PBEsol predicts that Fe2RuNi (#166) has a formation energy from the elements of 0.1 eV atom⁻¹.
RPBE gives Ta2O5 (Pbam) (remark: doubtful: it includes the strain energy of another functional's geometry) a formation energy from the elements of -2.7 eV atom⁻¹. As measured, Ta2O5 (β) has a formation enthalpy of -489 kcal/mol, or -3.029 eV/atom (powder, 298.15 K, combustion bomb calorimetry).
PBE gives GaAl2P2As (#156) a formation energy from the elements of -0.5 eV atom⁻¹.
PBE predicts that Mg3Zr2O7 (I4/mmm) (remark: doubtful: it includes the strain energy of another functional's geometry) has a formation energy from the elements of -2.5 eV atom⁻¹.
PBEsol predicts that NaLaPb2O6 (I-42m) has a formation energy from the elements of -1.6 eV atom⁻¹.
MACE-MPA-0 (machine-learned potential) gives Hf2NbTiO8 (#115) a formation energy from the elements of -3.2 eV atom⁻¹.
PET-OMat-S (machine-learned potential) gives HfZrNbS6 (P3m1) (remark: doubtful: it includes the strain energy of another functional's geometry) a formation energy from the elements of -1.3 eV atom⁻¹.
PBEsol gives ordered Ta0.5Nb0.5N (#7) a formation energy from the elements of -1.3 eV atom⁻¹.